Computed values

Task: estimate the ωB97M-V/SMD//B3LYP-D4 result for the rupture of the Si–N bond of Si(OSiH3)(NH2)2-NHSiH3 (a model cluster for silicon oxynitride) by a water molecule with the aid of H3PO4 in aqueous solution (plus 3 explicit H2O, etchant conc. 1 M, proceeding associatively) (remark: this method missed its lab check).
Answer: electronic energy of the seventh transition state relative to the separated reactants (H transfer) -89.3 kJ/mol, electronic energy of the seventh intermediate relative to the separated reactants (adduct) -97.7 kJ/mol, electronic energy of the eighth transition state relative to the separated reactants (Si-N breaks) -72.8 kJ/mol and electronic energy of the product complex relative to the isolated reactants -158.8 kJ/mol